Simulation summary

4H-SiC (space group P63mc), As on Si's site next to Ga on Si's site, in its lowest form at each charge by DFT-r2SCAN (remark: not checked against measurements) → relaxation volume (charge 0) 6.2 Å³, slope of the formation energy with tensile biaxial strain in the (001) plane (charge 0) -160 meV/%, slope of the formation energy with tensile strain under uniaxial stress along [100] (charge 0, minimum over orientations) -66 meV/%, slope of the formation energy with tensile strain under uniaxial stress along [100] (charge 0, maximum over orientations) -63 meV/%
alpha-quartz GeO2, Ge-site vacancy (VGe), net spin 0 μB at charge -2 and 1 μB at charge -3, in a metastable form at charge -2 by DD-r2SCAN (remark: a lower electronic state was found; one charge is never the lowest (negative U); an unsure charge correction; from an extrapolated curve; such values missed their lab check) → relaxation energy (charge -3, from the geometry of charge -2) 1.35 eV
Aurivillius-phase SrBi2Ta2O9 (space group Cmc21, No. 36), Ba substitutional on Sr (BaSr), with the pure elements as reservoirs by rev-vdW-DF2 with HSE06 band edges (remark: not checked against measurements) → formation energy with Fermi level in mid gap 0.42 eV, most stable charge with Fermi level in mid gap 0.00 e
ferroelectric orthorhombic Hf0.5Zr0.5O2 (space group Pca21) with 1.56% of the anion sites occupied by Se, stress-free, one quasi-random Hf16Zr16O63Se cell, uniform polarization reversal with oxygen crossing the cation planes, through Pbcm by DFT-PBEsol (remark: not checked against measurements) → switching barrier 131.0 meV per formula unit, energy of the reversed state relative to the start, with the dopants left in place 1.2 meV per formula unit, spontaneous polarization (half the charge switched along c) 65.5 μC/cm²
rhenium at the Σ5 (001) twist grain boundary in face-centered cubic rhodium, one solute atom per 0.72 nm² by DFT-r2SCAN (remark: not checked against measurements) → free-surface segregation energy from a substitutional site in bulk Rh (negative if bound) (solute at its most stable site on either fracture surface) -0.32 eV
Si, C substitutional adjacent to an Au substitutional (CSi–AuSi), in its lowest form at each charge by DFT-HSE06 → change in formation energy at a hydrostatic volume change of -1.5% (charge +1, Fermi level at the valence band top) -205 meV, change in formation energy at a hydrostatic volume change of +1.5% (charge +1, Fermi level at the valence band top) 196 meV, change in formation energy at -2% biaxial strain in the (001) plane in the most favourable orientation (charge +1, Fermi level at the valence band top) -340 meV, change in formation energy at +2% biaxial strain in the (001) plane in the most favourable orientation (charge +1, Fermi level at the valence band top) 439 meV, change in formation energy at -1% strain under uniaxial stress along [110] in the most favourable orientation (charge +1, Fermi level at the valence band top) -85 meV, change in formation energy at +1% strain under uniaxial stress along [110] in the most favourable orientation (charge +1, Fermi level at the valence band top) 39 meV
zinc blende Al0.75Sc0.25N with C on 2.08% of the anion sites and O on 2.08% of the anion sites, stress-free, one quasi-random Al36Sc12CN46O cell by DFT-PBEsol (remark: not checked against measurements) → lattice constant a 4.497 Å
amorphous In-Ga-Zn-O (In:Ga:Zn = 2:1:2), O atom (bonded to 2 In and 2 Zn; 3.59 Å from the defect) at an O vacancy holding one H (charge +1; as H on metal; the missing O was bonded to 3 In and 1 Zn; nearest metals In at 1.8 Å, Zn at 2.0 Å, In at 2.2 Å, Ga at 3.5 Å and Zn at 3.7 Å) by HSE06 on r2SCAN geometries (remark: such values missed their lab check; a learned potential made the glass; includes a lasting rearrangement of the glass) → quadrupole coupling C_Q of ¹⁷O 2.21 MHz
amorphous In-Ga-Zn-O (In:Ga:Zn = 2:1:1), Zn atom (bonded to 5 O; to 4 O without the defect; 3.54 Å from the defect) at an O vacancy with one H 2.6 Å away (charge -1; as H on metal; the missing O was bonded to 2 In and 2 Zn; the metals nearest to the vacant site are Zn at 1.6 Å, In at 1.9 Å, In at 2.1 Å, Zn at 2.5 Å and Zn at 3.5 Å) by DFT-r2SCAN (remark: not checked against measurements; a learned potential made the glass; metals trap two of the electrons, and in HSE06 such forms are almost never as stable as charge +1; without the cell's charged background, about 0.2 eV higher per unit of positive charge; with the core hole its sign may differ) → initial-state Zn 1s binding-energy shift (relative to its element's mean in the defect-free film) 0.03 eV, initial-state Zn 1s binding-energy shift (relative to the same atom without the defect) 0.16 eV
amorphous In-Ga oxide (In:Ga = 2:1), Ga atom (bonded to 4 O; 3.32 Å from the defect) at an O vacancy holding one H (charge +1; as H on metal; the missing O was bonded to 4 In; nearest metals In at 2.1 Å, In at 2.1 Å, In at 2.4 Å, In at 2.5 Å and Ga at 3.4 Å) by HSE06 on r2SCAN geometries (remark: such values missed their lab check; a learned potential made the glass) → quadrupole coupling C_Q of ⁷¹Ga 24.7 MHz
InAl3As4 (space group P-43m), interstitial O, an ordered alloy by DD-RSH-CAM (remark: a lower state may be missing; a charge may not be stable; a further charge may be stable; this method missed its lab check) → highest stable charge 2 e
OsSi (space group Pm-3m, No. 221), freestanding 0.76-nm-thick (111)-oriented thin film, 9 atomic layers, both faces Si-terminated, 300 K, current along [10-1] by PBEsol + non-self-consistent spin-orbit coupling on rescaled r2SCAN geometries (remark: not checked against measurements) → ballistic conductance per width 5.68 G₀/nm, ballistic conductance per cross-sectional area 0.577 ×10¹⁵ S/m², ratio to the bulk's ballistic conductance per area 1.69, ratio to the bulk's conductivity (at the same constant relaxation time) 1.01
Ru2Al3 (space group I4/mmm), Hf on Al's site, the lowest of the inequivalent sites, rich limits set by the pure elements or spontaneous vacancies, ignoring other compounds by optB86b-vdW on r2SCAN geometries (remark: not checked against measurements) → solution energy (Ru-rich, Hf from bulk Hf) -1.50 eV, solution energy (Al-rich, Hf from bulk Hf) -0.38 eV
amorphous In-Ga-Zn-O (In:Ga:Zn = 1:3:6), Ga atom (bonded to 5 O; to 4 O without the defect; 3.37 Å from the defect) at interstitial H (charge -1; as H on metal; nearest metals Zn at 1.7 Å, Ga at 1.9 Å, Ga at 2.8 Å, In at 2.8 Å and Zn at 2.9 Å) by LAK on r2SCAN geometries (remark: such values missed their lab check; a learned potential made the glass; usually not the lowest form at this charge) → quadrupole coupling C_Q of ⁷¹Ga 19.2 MHz
non-crystalline Al2SiO5, reaction Al-O + HCl → Al-Cl + H-O of one molecule with one Al-O bond, at one 1.81 Å bond picked as typical, with the attacked Al bonded to 4 O, and the leaving O to 1 Si and 2 Al at angles of 112° and 122° to the bond by r2SCAN on r2SCAN+rVV10 geometries (remark: barely checked against measurements; a learned potential made the glass; other bonds change too; probably about 0.2 eV too low, to judge by coupled cluster on molecules; the search is unsure in glasses with a metal; includes the molecule's move from another atom, where it may react more easily) → activation barrier (from the molecule's lowest state beside the bond) 2.13 eV
Zn-doped GaAlAs2 (P-4m2, 1.4×10²¹ cm⁻³, 12.5% of Al sites substituted), ordered alloy, periodic array of neutral dopants, at the undoped r2SCAN lattice, no spin-orbit coupling by LAK on r2SCAN geometries (remark: the same calculation in HSE06 missed its lab check) → theoretical change in the band gap (undoped host with as many holes in jellium) 0.018 eV, rise of the absorption edge (undoped host with as many holes in jellium) 0.340 eV, optical effective mass (undoped host with as many holes in jellium) 0.529 m_e, unscreened plasma energy (undoped host with as many holes in jellium) 1.89 eV
corundum (Al2O3), Au substitutional on Al (AuAl), charge -1, spin 1/2, about C1 symmetry, nucleus: Au with 6 O at 2.05 to 2.42 Å, part of the defect and with the most spin by PBEsol on HSE06 geometries (remark: transition-metal guests' couplings missed their lab check; the orbital term is left out, and may be large) → isotropic ¹⁹⁷Au hyperfine coupling a -101 MHz, axial ¹⁹⁷Au hyperfine coupling b (A∥ = a + 2b) -24.0 MHz
CdTe (F-43m) with In on 1.56% of the Cd sites (2.3×10²⁰ cm⁻³), periodic array of neutral dopants, at the undoped r2SCAN+rVV10 lattice, no spin-orbit coupling by TASK on r2SCAN geometries (remark: not checked against measurements; its carriers are neither clearly free nor bound; the conduction band edge is ill-defined) → shift on doping of the lowest level into which the conduction band edge splits (majority spin) -0.231 eV, spectral weight of the lowest level into which the conduction band edge splits (majority spin) 56 %, shift on doping of the second-lowest level into which the conduction band edge splits (majority spin) 0.211 eV, spectral weight of the second-lowest level into which the conduction band edge splits (majority spin) 42 %
amorphous Ga-Zn oxide (Ga:Zn = 2:1), O atom (bonded to 2 Ga and 1 Zn at 1.78 to 2.02 Å), defect-free, quenched sample 7 by LAK on r2SCAN geometries (remark: such values missed their lab check; a learned potential made the glass) → quadrupole coupling C_Q of ¹⁷O 5.24 MHz
intragranular diffusion of Cl in bulk W by DFT-r2SCAN (remark: this method missed its lab check) → energy of the substitutional Cl above the most stable state of Cl there 0.00 eV, energy of the pair of substitutional Cl and a vacancy on W sites above the most stable state of Cl there 1.75 eV, energy of the Cl interstitial or interstitialcy above the most stable state of Cl there 3.87 eV
reaction MoO2(acac)2* → MoO2(acac)* + acac* on Mo(110) precovered with 9.1 NH per nm², 1.75 nm² cell, acac: acetylacetonate by rev-vdW-DF2 (remark: this method missed its lab check on clean surfaces' barriers; the layer has a lower arrangement that the search missed; the barrier may be too high, as the path starts above the reactants' lowest state; the layer rearranges into a higher form than its reference, and a lower one may exist; any barrier to entering the layer is left out; only an estimate, as no saddle converged) → energy of the transition state relative to the gas-phase reactant -2.44 eV
h-BN (space group P63/mmc), Mg on B's site next to N on B's site, at the measured lattice, charge +2, spin 1/2, about C1 symmetry, nucleus: Mg with 4 N at 1.94 to 2.11 Å, part of the defect, 1.97 Å from the atom with the most spin by DD-PBE0 on HSE06 geometries (remark: the isotropic part lacks core polarization) → isotropic ²⁵Mg hyperfine coupling a 7.55 MHz, axial ²⁵Mg hyperfine coupling b (A∥ = a + 2b) -0.65 MHz
ZnInGaO4 (space group R3m, No. 160), B substitutional on Ga (BGa), ordered model, charge +2, B relaxed off the site, no free-carrier scattering, 1e20 defects/cm³ by PBEsol (partly with r2SCAN force constants) + T-matrix and Boltzmann transport (remark: the same calculation in r2SCAN missed its lab check on dopants that give free carriers; the defect's scattering is probably a little low; the real, disordered material conducts heat much less well) → mean phonon-defect scattering rate from the force-constant change alone (0.5 THz) 0.086 ns⁻¹
the reaction HCHO* → CH2* + O* on Ru(0001) precovered with 1.3 hfac per nm², 1.59 nm² cell, hfac: hexafluoroacetylacetonate by harmonic transition-state theory on rev-vdW-DF2 (remark: this method missed its lab check on clean surfaces' barriers) → log10 of the forward rate constant in s⁻¹ (200 °C) 4.7, log10 of the forward rate constant in s⁻¹ (300 °C) 6.2, log10 of the forward rate constant in s⁻¹ (400 °C) 7.3, log10 of the backward rate constant in s⁻¹ (300 °C, per site at unit coverages) -5.6
a single Zr adatom at a close-packed step of fcc Co(100) by transition-state theory on RPBE (remark: the same calculation in r2SCAN+rVV10 missed its lab check on barriers) → rate per path of descending the step by a hop (25 °C) 3.8e-05 s⁻¹, rate per path of descending the step by a hop (100 °C) 0.085 s⁻¹, rate per path of descending the step by a hop (250 °C) 550 s⁻¹, rate per path of descending the step by a hop (400 °C) 71000 s⁻¹
anti-aligned MgCl2-on-SnS2 bilayer under in-plane interlayer translation from the AbC AcB to the AbC BaC registry, sites lettered from the bottom, anions in capitals, strained to a common lattice by DFT (LDA) (remark: not checked against measurements; the LDA lacks long-range dispersion) → interlayer binding energy (in AbC AcB stacking) 7.50 meV/Å²
gaseous Ru(MeCp), name: (methylcyclopentadienyl)ruthenium by binary-encounter-Bethe (BEB) theory on G0W0 levels//ωB97X-D3(BJ) (remark: not checked against measurements) → total electron-impact ionization cross section at 50 eV 24.2 Å², total electron-impact ionization cross section at 70 eV 24.9 Å², total electron-impact ionization cross section at 100 eV 23.8 Å², total electron-impact ionization cross section at 200 eV 18.6 Å², total electron-impact ionization cross section at 500 eV 10.9 Å², total electron-impact ionization cross section at 1000 eV 6.55 Å²
amorphous ternary oxide containing gallium and zinc in a mole ratio of 5 to 1, Ga atom (bonded to 4 O and 1 H; to 5 O without the defect; 1.78 Å from the defect) at an O vacancy holding one H (charge +1; as H on metal; the missing O was bonded to 3 Ga; nearest metals Ga at 1.8 Å, Ga at 1.8 Å, Ga at 2.0 Å, Zn at 2.9 Å and Ga at 3.0 Å) by DFT-r2SCAN (remark: not checked against measurements; a learned potential made the glass; without the cell's charged background, about 0.2 eV higher per unit of positive charge; with the core hole its sign may differ) → initial-state Ga 1s binding-energy shift (relative to its element's mean in the defect-free film) 0.07 eV, initial-state Ga 1s binding-energy shift (relative to the same atom without the defect) 0.32 eV
bare (111)-oriented iridium surface, ordered monolayer of the sulfonic acid C6H6O3S (R-SO3H → RSO3* + ½ H2, R = phenyl), 4.49 molecules per nm², 2 per cell by optB88-vdW on rev-vdW-DF2 geometries (remark: this kind of calculation missed its lab check; such changes were mostly too negative; noisy by about 0.05 eV) → change in work function on coating -3.31 eV
HfZrO4 (space group Pc), N on O's site next to W on Hf's site, polar orthorhombic phase, Hf and Zr in alternate (001) planes, charge 0, spin 1/2, on the O site with 2 Hf and 1 Zr at a mean 2.11 Å, about C1 symmetry, nucleus: W with 1 N at 1.77 Å and 5 O at 1.99 to 2.30 Å, part of the defect and with the most spin by DD-PBE0 on HSE06 geometries (remark: transition-metal guests' couplings missed their lab check; the orbital term is left out, and may be large; the isotropic part lacks core polarization) → axial ¹⁸³W hyperfine coupling b (A∥ = a + 2b) -35.5 MHz
O vacancy with added H near the Al2O3/Ge(001) interface, 0.4 Å into the amorphous Al2O3 from interface 1, the upper (001) face of Ge against Al2O3 by TASK (remark: one site in one model; a metastable level in HSE06; includes a wider rearrangement of the stack; its rebonding leaves an atom further out short of a bond; the same calculation in HSE06 missed its lab check) → transition level above valence band of Ge (0/-1) 0.05 eV
hexagonal 2H-WSe2 (P63/mmc) with Se sites 1.56% occupied by Cl (5.0×10²⁰ dopants/cm³), bulk layered crystal, periodic array of neutral dopants, at the undoped r2SCAN+rVV10 lattice, no spin-orbit coupling by LAK on r2SCAN+rVV10 geometries (remark: the same calculation in HSE06 missed its lab check) → theoretical change in the band gap (undoped host with as many electrons in jellium) 0.001 eV, optical effective mass (undoped host with as many electrons in jellium) 0.556 m_e, unscreened plasma energy (undoped host with as many electrons in jellium) 1.12 eV